Computed values

Compound; Space group; System; Method; Remark; Result
ZnTiN2; Pna21; (110) surface; r²SCAN; may be polar; γ_surf 1.82 J m-2
Ta₅CN₄; No. 187; -; r²SCAN; -; incompressibility 346 GPa
GdPaZr₆O₁₆; No. 1; -; r²SCAN; -; incompressibility 156 GPa
CaNi8Zn4; I4/mmm; (100) surface, no spin; r²SCAN; -; γ_surf 1.60 J m-2